First-principles data

Formula; Symmetry; System; Functional; Remark; Result
InGaAlP3; Cm; -4.5% uniaxial strain along [010]; RPBE; doubtful; electron effective mass 0.34 m_0
orthorhombic Hf2O8SiZr; Pmm2; constrained to the Hf2ZrTiO8 lattice; DFT-PBEsol; -; "mean nearest-neighbour (NN) spacing 1.999 Å; mean distance d_avg of the 4 nearest atoms from the Si site 1.939 Å"
hexagonal BaTe3Zr; P6_3/mmc; -; PW91; -; D(E) averaged from about 0.2 eV below to about 0.2 eV above EF 0.394 states/eV per atom
trigonal LiSbSe2; P3m1; -; DFT-PBEsol; -; "lattice parameter along the a axis 4.738 Å; cell parameter along the c axis 5.769 Å; D_calc 4.245 g/cm³; mean nearest-neighbour (NN) spacing 2.637 Å"